Calculated properties

- Sc2ZrCoCu2Al3 (Amm2): HSE06 density of states within about 0.4 eV of the Fermi energy 0.622 states/eV per atom
- Mg2Au3Ag3 (Immm), Hg substituting for Au (14-fold site), 1 in 12: LDA (remark: doubtful: it includes the strain energy of another functional's geometry) energy of substitution 0.34 eV
- CaMg3Cu3 (0001) surface (P63/m), 10.6-Å-thick slab: r2SCAN work function Φ 3.43 eV
- Ta2Sn3SSe9 (P1), neutral V_Se (site 1 of 9), supercell size: 30 atoms: r²SCAN+D3(BJ) avg. 1NN radial relaxation around the defect (+ outward, − inward) 0.405 Å, maximum atomic displacement in the host lattice 0.592 Å
- YCuSnS3 (Ama2), Mg_Cu, substitution level 1/6: r2SCAN computed widest band gap in the vicinity of the Fermi level 1.617 eV, computed energy separation between the highest filled and lowest empty states 0.000 eV
- ordered Sn0.5Ge0.5HfBr6 (C2/m): sX-LDA computed bandgap energy 2.67 eV
- Mg3PtPd (110) surface (Cmcm), 8.8-Å-thick slab: HSE06 computed bandgap energy 0.00 eV
- NaPrO2 (I41/amd): r²SCAN+SOC highest spin moment of any atom 1.857 μ_B, maximum on-site orbital magnetic moment (absolute value) 0.490 μ_B